Computed values

one-shot HSE06 on r2SCAN+rVV10 orbitals and geometries gives a freestanding (100)-oriented film of θ-phase Al₂O₃ (C2/m, 6 cation layers thick) (indexed on a 11.8 × 2.9 × 5.6 Å cell, 2×1 cell, with 3 H2O taken up on each face per 33 Å² cell) (remark: not checked against measurements) an energy with respect to the bulk α phase (corundum, R3̄c) and gas-phase H₂O at 0 K of 11.1 meV per cation and an energy of the crystal that it was cut from relative to the bulk α (corundum, R-3c) phase of 45.1 meV per cation.